orthorhombic BaLaGe2 in No. 63 was studied in DFT (PBEsol), where its lattice parameter along the a axis equals 4.601 Å, its cell length b equals 14.78 Å, its c-axis lattice parameter equals 6.803 Å, its crystallographic density Dx equals 6.050 g/cc and its avg. NN distance rNN equals 2.931 Å. Within PET-OMat-S (machine-learned potential), monoclinic ordered Ge2.5Si1.5C3 in No. 8 is found to have a G_Hill of 103.7 GPa, a VRH Young's modulus of 251.3 GPa, a νH of 0.212, an empirically predicted hardness HV of 15.65 GPa, an isotropic aggregate VP of 7.746 km/s and a transverse wave speed cT in a polycrystalline solid of 4.681 km/s. Ga4TaNb3O16 in C2 (-2.4% uniaxial strain along [001]) was studied in evGW0@r2SCAN, where its computed band-gap energy equals 5.20 eV. Within rVV10, C16H10HgN4S4 in C2 (remark: doubtful: the cell isn't fully relaxed) is found to have a conduction-band effective mass of 0.56 m0. rhombohedral Au3TaS3Te in No. 160 was studied in M08-HX, where its computed Eg (direct) equals 4.455 eV. Within MACE-MPA-0 (machine-learned potential), monoclinic CuHgInTe3 in No. 8 (remark: without LO-TO splitting) is found to have a highest optical phonon frequency at Γ of 161 cm-1. cubic FeIr3 in No. 221 (uniaxial ε_[110] = +2.25%, ε⊥ = 0) was studied in PET-OMat-S (machine-learned potential), where its strain energy Es equals 9.722 meV/atom and its uniaxial normal stress (compression negative) equals 9.815 GPa. tetragonal Ag8Ni in No. 139 ((001) in-plane biaxial strain of +3%) was studied in DFT (PBEsol), where its strain energy Es equals 6.141 meV/atom and its direction-averaged in-plane stress σip (positive for tension) equals 1.744 GPa.